Relaxed structures from a DFT study of the aqueous cleavage of the Sn-O bond of Sn(OH)3-OSn(OH)2CH3 (a cluster model of a tin-oxo resist) by F⁻; 3 further explicit waters

They can include metastable forms and fragments. Learned potentials proposed many of the starting structures.

An intermediate (1 C, 1 F, 14 H, 9 O and 2 Sn atoms, charge -1, singlet), relaxed in B3LYP-D4 in a continuum of water:
27
pbc="F F F"
C 0.659 -3.671 -0.76
Sn 0.151 -1.613 -0.612
O 1.03 -0.383 -1.946
O -1.808 -1.284 -1.044
O 0.429 -0.709 1.111
Sn 0.937 1.233 1.503
O 2.521 0.749 2.718
O -0.456 1.379 3
O 2.091 1.36 -0.211
F 1.333 3.204 1.839
O -0.741 2.016 0.218
O -2.952 0.548 0.541
O -0.617 1.697 -2.463
H 1.738 -3.773 -0.578
H 0.082 -4.219 -0.003
H 0.399 -4.013 -1.771
H 1.535 0.286 -1.4
H -2.292 -2.111 -1.199
H 2.617 -0.215 2.755
H -0.873 0.512 3.12
H 2.154 2.277 -0.519
H -2.595 -0.2 -0.012
H -0.622 1.957 -0.77
H -2.994 0.197 1.444
H -0.097 2.361 -2.94
H -1.593 1.524 0.402
H -0.036 0.891 -2.422

An intermediate (1 C, 1 F, 14 H, 9 O and 2 Sn atoms, charge -1, singlet), relaxed in B3LYP-D4 in a continuum of water:
27
pbc="F F F"
C -0.443 -3.479 -0.569
Sn -0.167 -1.622 0.465
O -1.64 -0.624 -0.998
O 1.367 -0.957 -1.078
O 0.071 0.406 1.069
Sn 0.265 2.396 0.215
O 1.584 1.564 -1.161
O -1.214 1.897 -1.156
O 1.719 2.8 1.592
F -1.211 2.846 1.564
O 0.426 4.334 -0.42
O 1.398 -2.126 1.702
O -1.659 -1.572 1.891
H -0.327 -3.315 -1.649
H -1.452 -3.855 -0.351
H 0.312 -4.193 -0.211
H -1.589 -0.996 -1.893
H 1.143 -1.267 -1.97
H 2.495 1.814 -0.94
H -0.429 0.499 1.897
H 1.912 2.006 2.112
H -2.04 2.355 -0.939
H -0.118 4.469 -1.211
H -1.496 0.388 -1.096
H -2.042 -2.455 2.007
H 1.645 -1.383 2.273
H 1.49 0.068 -1.148

The products' complex (1 C, 1 F, 14 H, 9 O and 2 Sn atoms, charge -1, singlet), relaxed in B3LYP-D4 in a continuum of water:
27
pbc="F F F"
C -1.117 -3.68 -2.069
Sn -0.701 -1.774 -1.237
O 1.151 -1.025 -1.621
O -1.902 -0.285 -1.798
O -0.639 -1.74 0.762
Sn 0.181 2.261 0.847
O 1.234 2.391 2.592
O 1.689 0.716 0.29
O -0.683 1.972 -1
F 1.496 3.55 -0.053
O -0.951 0.731 1.649
O 1.816 -1.457 1.876
O -1.106 3.765 1.391
H -2.174 -3.911 -1.88
H -0.913 -3.634 -3.147
H -0.462 -4.412 -1.578
H 1.484 0.174 -0.529
H -1.481 0.577 -1.52
H 1.985 2.993 2.48
H 1.821 0.021 0.992
H -0.181 2.43 -1.691
H 1.67 -1.323 2.824
H -1.879 1.002 1.716
H -0.817 -0.806 1.089
H 0.925 -1.701 1.509
H 1.267 -0.788 -2.556
H -1.713 3.955 0.66

The reactants' complex (1 C, 1 F, 14 H, 9 O and 2 Sn atoms, charge -1, singlet), relaxed in B3LYP-D4 in a continuum of water:
27
pbc="F F F"
C 0.965 3.44 -0.265
Sn 0.487 1.547 -1.11
O -1.442 0.924 -1.342
O 1.834 0.018 -1.197
O 0.192 0.649 0.908
Sn -0.393 -1.251 1.644
O -1.79 -0.404 2.853
O -0.949 -3.159 2.07
O 1.115 -1.233 3.005
F -0.79 -3.045 -1.431
O 0.707 1.988 -3.116
O 0.917 -2.051 0.078
O -1.854 -1.282 -0.013
H 1.945 3.359 0.225
H 0.194 3.7 0.473
H 0.998 4.184 -1.072
H 1.619 -0.407 2.938
H 2.149 -0.122 -2.104
H -1.556 -2.025 -0.65
H -0.291 -3.793 1.747
H -2.627 -0.286 2.378
H 0.532 1.22 -3.683
H 0.312 -2.535 -0.597
H -1.719 0.965 -2.271
H -0.127 1.324 1.53
H 1.346 -1.296 -0.443
H -1.774 -0.431 -0.552
